{"compound": "the reaction Ru(PhEt)* → Ru(cyclo[C(CHCH3)CHCHCHCHCH])* + H* on Ru(0001)", "system": "PhEt: ethylbenzene", "method": "harmonic transition-state theory on r²SCAN+rVV10//rev-vdW-DF2", "remark": "the same calculation in rev-vdW-DF2 missed its lab check on barriers", "log10 of the forward rate coefficient in s⁻¹ at 200 °C": 6.1, "log10 of the forward rate coefficient in s⁻¹ at 300 °C": 7.2, "log10 of the forward rate coefficient in s⁻¹ at 400 °C": 8.0, "log10 of the reverse rate constant in s⁻¹ at 300 °C, per site at unit coverages": 0.1}
{"compound": "H2* -> 2 H* on Si-terminated CoSi2(111)", "method": "harmonic transition-state theory on rev-vdW-DF2", "remark": "this method missed its lab check on barriers; the saddle is mainly another motion than the bond's breaking", "log10 of the forward rate coefficient in s⁻¹ at 200 °C": 5.0, "log10 of the forward rate coefficient in s⁻¹ at 300 °C": 6.0, "log10 of the forward rate coefficient in s⁻¹ at 400 °C": 6.7, "log10 of the reverse rate constant in s⁻¹ at 300 °C, per site at unit coverages": 3.9, "reactive sticking coefficient at 300 °C (log10)": -5.2}
{"compound": "TiF2* + H* → TiF* + HF* on the Si-terminated C49-TiSi2(021) surface (lattice parameters a < c < b)", "method": "harmonic transition-state theory on optB88-vdW//rev-vdW-DF2", "remark": "the same calculation in rev-vdW-DF2 missed its lab check on barriers; the surface itself rearranges; the saddle is only one stage's, and another may be higher; DFT didn't follow the whole path", "lg(k_f/s⁻¹) at 200 °C, site-normalised, unit coverages": -5.6, "lg(k_f/s⁻¹) at 300 °C, site-normalised, unit coverages": -2.2, "lg(k_f/s⁻¹) at 400 °C, site-normalised, unit coverages": 0.1}
{"compound": "H loss from CH2NH2* to give CH2NH* and H* on the Si-terminated (210) facet of HfSi (axis convention b < c < a)", "method": "harmonic transition-state theory on RPBE//rev-vdW-DF2", "log10 of the forward rate coefficient in s⁻¹ at 200 °C": 3.9, "log10 of the forward rate coefficient in s⁻¹ at 300 °C": 5.5, "log10 of the forward rate coefficient in s⁻¹ at 400 °C": 6.6, "log10 of the reverse rate constant in s⁻¹ at 300 °C, per site at unit coverages": 4.5}
{"compound": "bond scission in adsorbed SiHOC(CH3)(CHC(CH3)(O)) yielding the adsorbates SiOC(CH3)(CHC(CH3)(O)) and H on the Si-terminated (011) facet of PtSi (cell edges b < a < c)", "method": "harmonic transition-state theory on r²SCAN+rVV10//rev-vdW-DF2", "remark": "the same calculation in rev-vdW-DF2 missed its lab check on barriers", "log10 of the forward rate coefficient in s⁻¹ at 200 °C": 6.9, "log10 of the forward rate coefficient in s⁻¹ at 300 °C": 8.1, "log10 of the forward rate coefficient in s⁻¹ at 400 °C": 8.9, "log10 of the reverse rate constant in s⁻¹ at 300 °C, per site at unit coverages": 6.8}
{"compound": "the reaction CCN* → C2* + N* on Ir(111)", "method": "harmonic transition-state theory on rev-vdW-DF2", "remark": "this method missed its lab check on barriers", "log10 of the forward rate coefficient in s⁻¹ at 200 °C": -12.8, "log10 of the forward rate coefficient in s⁻¹ at 300 °C": -8.5, "log10 of the forward rate coefficient in s⁻¹ at 400 °C": -5.4, "log10 of the reverse rate constant in s⁻¹ at 300 °C, per site at unit coverages": -2.8}
{"compound": "cyclo[CH2CH2CH2CH2CH2CH2CH2CH2]* → cyclo[CH2CH2CH2CH2CH2CH2CH2CH]* + H* on Rh(211)", "method": "harmonic transition-state theory on RPBE//rev-vdW-DF2", "remark": "the reactant is unbound in this method, so this means little", "log10 of the forward rate coefficient in s⁻¹ at 200 °C": 8.5, "log10 of the forward rate coefficient in s⁻¹ at 300 °C": 9.3, "log10 of the forward rate coefficient in s⁻¹ at 400 °C": 9.9}
{"compound": "Co(tmeda)Cl2 + Al(CH3)2 → Co(tmeda)Cl + Al(CH3)2Cl with each species adsorbed on Al/Co-terminated CoAl(110)", "system": "tmeda: tetramethylethylenediamine", "method": "harmonic transition-state theory on r²SCAN+rVV10//rev-vdW-DF2", "remark": "the same calculation in rev-vdW-DF2 missed its lab check on barriers; the energy of spin polarization is rev-vdW-DF2's; may be too high, as its change with spin is borrowed; only an estimate, as no saddle converged; the slab's lower magnetic state isn't used", "lg(k_f/s⁻¹) at 200 °C, site-normalised, unit coverages": 11.0, "lg(k_f/s⁻¹) at 300 °C, site-normalised, unit coverages": 10.9, "lg(k_f/s⁻¹) at 400 °C, site-normalised, unit coverages": 10.8, "log10 of the reverse rate constant in s⁻¹ at 300 °C, per site at unit coverages": 4.2}